Computed values

compound; space group; system; method; remark; result
aqueous cleavage of the Si-O bond of Si(CH2Cl)(OH)2-OSiH3 (a cluster model of a low-k film or a silane's monolayer) by HF; -; 3 additional explicit water molecules, 1 M etchant, associative mechanism; LC-ωPBE-D3(BJ)/SMD//B3LYP-D4; this method missed its lab check; "relative Gibbs energy of the pre-reactive complex (25 °C, separated reactants as zero) 18.8 kJ/mol; Gibbs free energy of the first transition state (Si-F bond formation and 2 H transfers) relative to the separated reactants at 25 °C 56.3 kJ/mol; relative Gibbs energy of intermediate 1 (adduct, 25 °C, separated reactants = 0) 55.1 kJ/mol; Gibbs free energy change from the separated reactants to the second intermediate, an adduct, at 25 °C 47.9 kJ/mol; free energy of the product complex with respect to the isolated reactants at 25 °C 19.8 kJ/mol"
single Cd atom on a pristine graphene monolayer without a substrate; -; relaxed adsorbed position, 72 atoms per periodic cell of the sheet; r²SCAN+rVV10; -; vacuum level on the atom's side minus Fermi level 4.36 eV
gas-phase EI fragmentation pathway TaHF + e⁻ → TaF + H⁺ + 2e⁻; -; -; r²SCAN-D4//ωB97X-D3(BJ); "not checked against measurements; a ground state's spin is unsure"; 0 K thermochemical limit for the reaction 16.72 eV
isolated neutral B–Kr diatomic system; -; lowest electronic state found, classical scattering, repulsive part of the potential, vs. center-of-mass energy; scalar-relativistic Hartree-Fock; not checked against measurements; "momentum-transfer cross section at 100 eV 2.57 Å²; momentum-transfer cross section at 300 eV 1.33 Å²; momentum-transfer cross section at 1000 eV 0.571 Å²; momentum-transfer cross section at 3000 eV 0.229 Å²"
isolated neutral Cu–Sn diatomic system; -; lowest-energy state found, zero impact parameter, as a function of c.m. collision energy; scalar-relativistic LDA; not checked against measurements; "distance of closest approach at 1 eV 1.790 Å; distance of closest approach at 3 eV 1.711 Å; distance of closest approach at 10 eV 1.551 Å; distance of closest approach at 30 eV 1.344 Å; distance of closest approach at 100 eV 1.096 Å; distance of closest approach at 300 eV 0.864 Å"
amorphous-phase AlOF; -; reaction Al* + F* + Si(CH3)3(OCH3)(g) → Al(OCH3)* + SiF(CH3)3(g) at a top Al atom (originally bonded to 4 F and 2 O), rebuilt surface, 1.39 nm² simulation cell; HSE06-D3(BJ)//r²SCAN+rVV10; "not checked against measurements; one site of one small amorphous model"; energy change on ligand uptake -0.49 eV
amorphous InGaZnO4 of low density (4.75 g/cm³); -; "In atom (with a share of the trapped electrons; neighbours O at 2.20, 2.22 and 2.22 Å; nearest metal In at 3.24 Å; 2.84 Å from the defect) at interstitial H (charge -1; as a hydroxyl; nearest metals Zn at 2.6 Å, In at 2.8 Å, In at 2.8 Å, Zn at 2.9 Å and Zn at 3.1 Å)"; HSE06 on r²SCAN geometries; "such values missed their lab check, which had only other elements; a learned potential made the glass; it may ionize in a larger cell; metals trap two of the electrons, and in HSE06 such forms are almost never as stable as charge +1"; "¹¹⁵In nuclear quadrupole coupling constant (C_Q) 171 MHz; η_Q 0.69"
amorphous In-Zn oxide (In:Zn = 1:1); -; O atom (bonded to 1 In and 3 Zn at 1.89 to 2.26 Å), defect-free, quenched sample 4; HSE06 on r²SCAN geometries; "such values missed their lab check; a learned potential made the glass"; ¹⁷O C_Q -2.27 MHz
gaseous Ru(Me-amd)(CO)2; -; name: dicarbonyl(N,N'-dimethylacetamidinato)ruthenium; r²SCAN-D4//ωB97X-D3(BJ); not checked against measurements; "vertical ionization potential 7.15 eV; EA (vertical) 1.49 eV; electron affinity (adiabatic) 1.73 eV; vertical detachment energy (VDE) of the anion 1.89 eV"
wurtzite-structure Al0.75Sc0.25N with 16.7% of its cation sites occupied by Y; -; (0001) film, in-plane biaxial strain -3%, a single quasi-random Al28Sc12Y8N48 configuration, best (lowest) unconstrained path found for reversing P in 48 f.u.; DFT (LDA); not checked against measurements; polarization switching barrier 54.7 meV per formula unit
Cu(111) (clean) vs. a-SiO2 (4.1 OH nm⁻²); -; "initial uptake of tetrakis(ethylmethylamido)hafnium after the inhibitor pyridine (100 Pa; a layer with a one-molecule gap in each cell wherever it stays), P_prec = 10 Pa"; transition-state theory on rev-vdW-DF2//r²SCAN+rVV10 (no better than guessing on published processes); "this method missed its lab check on sticking probabilities; first steps on ideal surfaces, not a film's selectivity; one patch of a glass that a learned potential made; the slab has a lower form; this approach missed its lab check on selectivity; uptake on Cu(111) is rough; uptake on SiO2 may be too high"; "log10(R_Cu(111)/R_SiO2) for uptake at 150 °C 0.0; log10(R_Cu(111)/R_SiO2) for uptake at 250 °C -0.4; log10(R_Cu(111)/R_SiO2) for uptake at 350 °C -1.5"
SiClI3(ads) on Si-terminated TiSi2(111), C54 phase; -; -; optB88-vdW//rev-vdW-DF2; the same calculation in rev-vdW-DF2 missed its lab check; "adsorption energy E_ads (negative = bound) -0.81 eV; formation energy referenced to gas-phase HCl, SiH4, HI and H2 -3.64 eV"
reaction MoCl* → Mo* + Cl* on Mo/Si-terminated tetragonal MoSi2(110); -; -; rev-vdW-DF2; this method missed its lab check; transition-state energy relative to the adsorbed reactant 0.84 eV
vapor-phase elimination of atomic H from CH2CHO to give CHCHO; -; parent molecule: vinoxy radical; CCSD(T)//ωB97X-D3(BJ); "not checked against measurements; a species has a lower, rearranged form"; 0 K bond dissociation energy 4.68 eV
amorphous SiO2 with 4.1 OH/nm²; -; reaction O-H* + PCl3 → O-PCl2* + HCl, 1.45 nm² surface unit cell; ωB97M-V//r²SCAN+rVV10; "not checked against measurements; one patch of a glass that a learned potential made; the slab has a lower form"; "energy of the adsorbed products relative to the separated reactants -0.52 eV; overall reaction energy, separated reactants to separated products -0.20 eV; E_des of the gaseous product 0.32 eV"
reaction CuCl* + BH2* → Cu* + BH2Cl* on Cu(111); -; -; RPBE//rev-vdW-DF2; this method puts whole depositions too far uphill; ΔE_rxn (species adsorbed separately) -0.03 eV
4H-SiC; P63mc; interstitial W, 4H polytype, neutral, 1e20 defects/cm³; PBEsol (partly with r²SCAN force constants) + T-matrix and Boltzmann transport; "the same calculation in r2SCAN missed its lab check; from a small supercell, whose images affect the defect strongly; the force constants are rough"; "avg. phonon-defect scattering rate (ΔIFC only, f = 2 THz) 0.16 ns⁻¹; avg. phonon-defect scattering rate (ΔIFC only, f = 3 THz) 0.94 ns⁻¹; avg. phonon-defect scattering rate (ΔIFC only, f = 4 THz) 4.1 ns⁻¹; avg. phonon-defect scattering rate (ΔIFC only, f = 6 THz) 140 ns⁻¹; avg. phonon-defect scattering rate (ΔIFC only, f = 8 THz) 170 ns⁻¹; avg. phonon-defect scattering rate (ΔIFC only, f = 12 THz) 210 ns⁻¹"
bare Ge(100), with buckled dimers (p(2×2)); -; etch step CCl4(g) → CCl3 (on 1 Ge) + Cl (on 1 Ge) (CCl4 breaking its C-Cl bond), 1.28 nm² cell; transition-state theory on rev-vdW-DF2//r²SCAN+rVV10; not checked against measurements; "log10 of the gas-surface reaction rate per open site in s⁻¹ at 1 Torr and 600 °C, gas phase as the initial state 4.0; log10 k (k in s⁻¹) at 25 °C, starting from the adsorbed state 11.1; log10 k (k in s⁻¹) at 250 °C, starting from the adsorbed state 11.9; log10 k (k in s⁻¹) at 600 °C, starting from the adsorbed state 12.3"
loss of one H atom from adsorbed CH3CH(CH3)O to the Ni(111) surface, leaving CH3C(CH3)O* and H*; -; -; harmonic transition-state theory on optB88-vdW//rev-vdW-DF2; the same calculation in rev-vdW-DF2 missed its lab check on barriers; "decadic logarithm of the forward rate coefficient in s⁻¹ at 200 °C 4.7; decadic logarithm of the forward rate coefficient in s⁻¹ at 300 °C 6.2; decadic logarithm of the forward rate coefficient in s⁻¹ at 400 °C 7.2; log10 of the site-normalized backward rate constant in s⁻¹ at unit coverages, 300 °C 8.0"
amorphous mixed oxide of indium, gallium and zinc in the atomic proportions 4:2:3; -; "Zn atom (with a share of the trapped electrons; neighbours O at 1.96, 2.02 and 2.04 Å; nearest metal In at 2.63 Å; 2.3 Å from the defect) at interstitial H (charge -1; as a hydroxyl; nearest metals Zn at 2.3 Å, Zn at 2.3 Å, Zn at 2.5 Å, In at 2.7 Å and In at 3.1 Å)"; r²SCAN ΔSCF; "not checked against measurements; a learned potential made the glass; it may ionize in a larger cell; metals trap two of the electrons, and in HSE06 such forms are almost never as stable as charge +1; without the cell's charged background, about 0.2 eV higher per unit of positive charge"; XPS chemical shift ΔE_b of the Zn 2p level relative to its mean in the defect-free film 0.06 eV
zinc-blende SiC (3C, F-43m) with 6.25% As substitution on the Si sublattice (3.0×10²¹ dopants/cm³); -; without spin-orbit coupling, periodic arrangement of neutral dopant atoms, undoped bulk r2SCAN cell dimensions; DFT-r2SCAN; the same calculation in HSE06 missed its lab check; theoretical E_g(doped) − E_g(undoped), taken between host-like band edges 0.002 eV
gaseous NbF5(NH3)⁺; -; doublet, in loosely held pieces, cation of: amminepentafluoroniobium; ωB97X-D3(BJ); -; "Nb-F distance (min.) 1.821 Å; Nb-N internuclear distance 4.542 Å"
interstitial H near the interface of nitrided SiO2 on 4H-SiC(11-20); -; 1.5 Å into the 4H-SiC from interface 2, bonded to 1 N at charge +1, bonded to 2 Si at charge -1, Fermi level at the VBM of 4H-SiC, against H2 molecules; DFT-r2SCAN; "one site in one model; its depth differs with its charge; not checked against measurements"; E^f (q = -1) 3.88 eV
molybdenum nitride (MoN); Pnma; substitutional Al on the N site (AlN), chemical potentials bounded by the elemental phases or spontaneous vacancy formation, competing compounds not considered; optB86b-vdW on r²SCAN geometries; "not checked against measurements; the perfect host can distort, which makes this less sure"; "Al impurity formation energy in the Mo-rich limit, referenced to bulk Al 4.81 eV; Al impurity formation energy in the N-rich limit, referenced to bulk Al 5.88 eV"
the gas-phase reaction MoO2Br2 + C6H5OH → MoO(OC6H5)(OH)Br2; -; "second reactant: a molecular model of a phenolic hydroxyl; surface modeled: an oxidised carbon mask, or a resist"; r²SCAN-D4//ωB97X-D3(BJ); not checked against measurements; ΔH‡(298 K) relative to separated reactants on the singlet surface 54.9 kJ/mol
bare Ru(0001); -; "reaction [C6H13S]* + HfCl4 → Cl* + [C6H13S]HfCl3 at a full inhibitor layer of hexanethiol (bound by HexSH → C6H13S* + ½ H2; 5.7 per nm²), 1.57 nm² cell"; rev-vdW-DF2//r²SCAN+rVV10; "not checked against measurements; the separated products may be too high"; overall reaction energy, separated reactants to separated products 1.84 eV
hydroxylated alpha-phase Al2O3 (0001) with 15.3 × 10¹⁴ bridging OH groups per cm²; -; "Ga atom (in C2H6Ga; bonded to 2 C, and to 2 O of the surface) of the adsorbed product of the step O-H* + GaMe3 → O-GaMe2* + CH4, adsorbed at a surface density of 0.73 × 10¹⁴ per cm²"; r²SCAN ΔSCF on r²SCAN+rVV10 geometries; "not checked against measurements; the product may have lower forms"; "shift in gallium 2p3/2 core-electron binding energy (ΔCEBE) from Ga bonded to 3 C in the free Ga(CH₃)₃ molecule -1.83 eV; initial-state part of the Ga 2p3/2 shift (relative to Ga bonded to 3 C in gaseous GaMe3) -1.01 eV; final-state (screening) part of the Ga 2p3/2 shift (relative to Ga bonded to 3 C in gaseous GaMe3) -0.82 eV"
Ni/Si-terminated NiSi(111) with one Si atom 2.5 Å below the surface replaced by Sn; -; crystal axes b, a, c in order of increasing length; rev-vdW-DF2; this method missed its lab check on pure metals; "impurity formation energy E_form for Sn in place of Si, relative to the elemental solids α-Sn and Si 1.16 eV; solute segregation energy (zero at the corresponding site 4.9 Å deep, negative where this site is more stable) -0.05 eV"
zinc telluride (ZnTe); F-43m; substitutional Na on the Zn site (NaZn); DFT-HSE06; -; "distance between Na and its nearest neighbor Te in the 0 charge state 2.82 Å; Δr(Na) from the lattice site, q = 0 0.21 Å"
H interstitial in amorphous In-Ga-Zn-O (In:Ga:Zn = 1:4:1); -; avg. of 3 sites, 1 In + 2 Ga around the O of the OH group; DFT-HSE06; "a learned potential made the glass; not checked against measurements"; minimum activation energy for a single proton jump to another O, charge state +1 0.69 eV
germanium-doped Hf0.5Zr0.5O2 in the non-polar orthorhombic Pbcn structure, with Ge on 3.12% of cation sites and uncompensated V_O on 1.56% of O sites; -; zero external stress, random alloy modelled by one Zr16Hf15GeO63 SQS; HSE06 on r²SCAN+rVV10 geometries; not checked against measurements; energy relative to the polar orthorhombic Pca2_1 phase 33.9 meV per formula unit
Si-I; -; substitutional Pt neighboring substitutional Sn (PtSi–SnSi), total magnetic moment 0 μB for q = 0 and 1 μB for q = -1; DD-r²SCAN; "the spin is unsure; such barriers missed their lab check, and real ones can be far lower"; "activation barrier for capture of an electron at charge 0, Marcus model 0.02 eV; Marcus-theory energy barrier to hole capture, initial charge -1 1.58 eV"